At the HSE06 level, the point defect Tc_{i} in elemental silicon-I (charge 0, spin 1/2, about D2d symmetry, nucleus: Si with 4 Si at 2.36 Å, 5.93 Å from the atom with the most spin, mean of 8 alike) (remark: sensitive to the k-mesh) shows a net spin within the atom's Voronoi cell of 0.006 electrons, a local s-channel spin population (PAW-sphere projection) of 0.001 electrons and a PAW-sphere p spin population of the atom of 0.001 electrons.
At the HSE06 level, a vacancy of S in free-standing monolayer WS2 (2H) under 4% biaxial tension (remark: such sites, shapes and spins missed their lab check) shows a total spin moment, charge state 0 of 0.0 μ_B and a total spin moment, charge state -1 of 1 μ_B.
According to r2SCAN+rVV10//rev-vdW-DF2, the reaction [CH3][N]1[Si]2[N]([CH3])[C]12[CH3]* → cyclo[C(CH3)(NCH3)N(CH3)Si]* on Ir(111) (remark: not checked against measurements) has a reaction energy E_rxn, non-interacting separate adsorbates of 0.39 eV.
At the rev-vdW-DF2 level, the reaction Mo(cyclo[CCHCHCHCHCH])* → Mo* + cyclo[CCHCHCHCHCH]* on Mo(321) precovered with 7.2 C per nm² (1.11 nm² surface supercell) (remark: this method puts whole depositions too far uphill; the surface itself rearranges; the layer rearranges into a higher form than its reference, and a lower one may exist) shows a reaction energy E_rxn, non-interacting separate adsorbates of -0.17 eV.
At the r²SCAN level, an O atom (bonded to 3 In; to 4 In without the defect; 3.22 Å from the defect) at an O vacancy holding one H (charge +1; as H on metal; the missing O was bonded to 1 In, 1 Ga and 1 Zn; nearest metals Ga at 1.8 Å, Zn at 2.0 Å, In at 2.5 Å, Zn at 3.3 Å and In at 3.8 Å) in amorphous InGaZnO_x (In/Ga/Zn molar ratio 5/1/6) (remark: such values missed their lab check; a learned potential made the glass) shows a ¹⁷O quadrupole coupling C_Q (eQV_zz/h) of 4.16 MHz and an electric-field-gradient (EFG) asymmetry η of 0.28.
At the PBEsol level, (La, Al) co-substituted perovskite SrTiO3 (1 La on Sr sites and 1 Al on Ti sites per 4 formula units) (lowest arrangement found, (001) film clamped to the lattice of SrRuO3, space group P1, pseudocubic axes a ≤ b, single domain at 0 K and fixed strain) (remark: the same calculation in r2SCAN+rVV10 missed its lab check; for one orientation of the dopants; the cell is polar, so this may be a frozen ferroelectric's response; omits the quantum motion that keeps real SrTiO3 non-polar) shows a cross-plane relative permittivity εr from the D–E chord between ±1 MV/cm of 63.1, an induced out-of-plane polarisation at a field of 1 MV/cm, in the stiffer sense of 5.41 μC cm⁻² and an energy-storage density W at 1 MV/cm normal to the film in the stiffer sense of 2.68 J/cm³.
At the r2SCAN+rVV10//rev-vdW-DF2 level, cyclo[C(CH2CH3)CHCH(O)CHCH] adsorbed on Ru(10-11) (remark: the same calculation in rev-vdW-DF2 missed its lab check) shows a formation energy relative to CH4(g), H2O(g) and H2(g) of 5.35 eV.
At the ωB97M-V//PBE0-D3(BJ) level, the gas-phase reaction Ge(GeH3)Cl3 → GeCl3 + GeH3 shows a DH_298 (bond dissociation enthalpy) of 272.3 kJ/mol, a Gibbs free energy change of the reaction at 298 K and 1 bar of 223 kJ/mol, a Gibbs free energy change of the reaction at 500 K and 1 bar of 187 kJ/mol and a Gibbs free energy change of the reaction at 700 K and 1 bar of 153 kJ/mol.
At the ωB97M-V//ωB97X-D3(BJ) level, the unimolecular decomposition of SnH2Cl2(g) to SnH2Cl(g) and Cl(g) (remark: not checked against measurements) shows a bond dissociation energy at 0 K of 3.89 eV.
At the r2SCAN+rVV10 level, adsorbed XeF2 on a bare monoclinic ZrO2 (-111) surface (0.75 intact molecules per nm²) (remark: at best metastable, as a reacted form is lower in r2SCAN+rVV10) shows a total Bader charge summed over the adsorbate atoms, net of nuclear charge of 0.00 e and an adsorption-induced change in vacuum level, ΔE_vac of -0.30 eV.
At the HSE06 level, wurtzite GaN with Mg on 8.33% of the cation sites and Si on 8.33% of the cation sites (stress-free, one quasi-random Ga40Mg4Si4N48 cell) (remark: the same calculation in r2SCAN+rVV10 missed its lab check) shows a high-frequency relative permittivity ε∞ perpendicular to c of 4.94 and an ε∞ parallel to c of 5.08.
At the transition-state theory on optB88-vdW//r2SCAN+rVV10 level, the reaction O-H* + MoO2Cl2 → O-MoO2Cl* + HCl at a full inhibitor layer of dichlorodimethylsilane (bound by SiMe2Cl2 + H* → SiC2H6Cl* + HCl; 2.8 per nm²), less one molecule per cell, on amorphous SiO2 film surface with an areal OH density of 4.1/nm² (lateral cell area 1.45 nm², under 10 Pa of gas) (remark: not checked against measurements; one patch of a glass that a learned potential made; the slab has a lower form; with estimated vibrations) shows a lg(r_net / s⁻¹) per site, competing pathways excluded, T = 250 °C of -1.6, a lg(r_net / s⁻¹) per site, competing pathways excluded, T = 400 °C of -1.4 and a lg(r_net / s⁻¹) per site, competing pathways excluded, T = 550 °C of -1.2.